a-SiO2 with an OH site density of 4.1 sites/nm², reaction O-H* + HfCl4 → O-HfCl3* + HCl at a full inhibitor layer of tris(dimethylamino)(methyl)silane (bound by SiMe(NMe2)3 + H* → SiC5H15N2* + C2H7N; 1.4 per nm²), less one molecule per cell,, in-plane cell area 1.45 nm², pressure of the gas 10 Pa
functional: transition-state theory on optB88-vdW//r²SCAN+rVV10
remark: not checked against measurements; one patch of a glass that a learned potential made; the slab has a lower form; with estimated vibrations
Arrhenius activation energy of the reaction from the adsorbed state (250 °C): 0.60 eV
log10 of the rate constant of the reaction from the adsorbed state in s⁻¹ (250 °C): 7.4
log10 of the reverse rate constant in s⁻¹ (250 °C): 9.3
Arrhenius activation energy of desorption of the gaseous product (250 °C): 0.43 eV
log10 of the rate constant of desorption of the gaseous product in s⁻¹ (250 °C): 11.4
log10 of the reaction probability per collision (250 °C): 0.0

bare alpha-Al2O3 (0001), N atom (in C2H6N; bonded to 2 C, and to Al of the surface) of reacted SiMe2(NMe2)2 (split into C4H12NSi (on Al and O) and C2H6N (on Al)), θ = 0.73 nm⁻²
functional: HSE06 ΔSCF on r²SCAN+rVV10 geometries
remark: its lab check passed, but had no case like this; other products may be lower
core-level N 1s binding energy (from the vacuum level of the adsorbate-free surface, calibrated to one measured line): 402.01 eV

the reaction Rh(MeCp)(chd)* → Rh(cyclo[CH2CHCHCHCHCH])(MeCp)* + H* on Rh(211), chd: 1,3-cyclohexadiene
functional: harmonic transition-state theory on r²SCAN+rVV10//rev-vdW-DF2
remark: the same calculation in rev-vdW-DF2 missed its lab check on barriers; a bond is so stretched that an adsorbate may be little more than its pieces; DFT didn't follow the whole path; the slab's lower magnetic state isn't used
log10 of the backward rate constant in s⁻¹ (300 °C, per site at unit coverages): -8.6

the product complex of the gas-phase ligand exchange IrCl(CO)3 + AlH3 → IrH(CO)3 + AlH2Cl, singlet
functional: ωB97X-D3(BJ)
entropy at 298 K and 1 bar relative to the separated reactants: -143.6 J/(mol K)
Ir-Al distance (additional bond between the two reactants): 2.49 Å
Ir-Al Mayer bond order (additional bond between the two reactants): 0.44
Ir-H distance (additional bond between the two reactants): 1.74 Å
Ir-H Mayer bond order (additional bond between the two reactants): 0.35
total Hirshfeld charge on the first reactant's atoms: -0.13 e